DFT results

Within r2SCAN, Si2GeSn in No. 156 (-3% isotropic strain within the (10-10) plane) is found to have a volume of 23.0 Å³ per atom. V3GaO8 in Cm (-3.6% uniaxial strain along [010]) was studied in r2SCAN, where its volume equals 11.2 Å³ per atom. Within HSE06, Sc2Cu2S2TeSe in Cm is found to have a volume of 21.1 Å³ per atom. Within PBEsol, CdPtIn in F-43m is found to have a volume of 21.3 Å³ per atom. AlInPt2Zn4 in No. 187 was studied in r2SCAN, where its volume equals 16.5 Å³ per atom. AcCsSeTe in No. 160 was studied in r2SCAN, where its volume equals 42.7 Å³ per atom. Within SCAN, Zr4N in Pm-3m is found to have a volume of 18.9 Å³ per atom. Within PBEsol, SnZnCu2S2Se2 in No. 42 is found to have a volume of 21.0 Å³ per atom. Al2AsSb in No. 156 (-3.6% isotropic strain within the (10-10) plane) was studied in PBEsol, where its volume equals 24.8 Å³ per atom. Ru2LaSi2N in No. 139 was studied in SevenNet-l3i5 (machine-learned potential), where its volume equals 16.6 Å³ per atom. Within r2SCAN, Al4InAs2P3 in No. 160 is found to have a volume of 22.5 Å³ per atom. ZrSrO2S in No. 99 was studied in PBEsol, where its volume equals 18.1 Å³ per atom.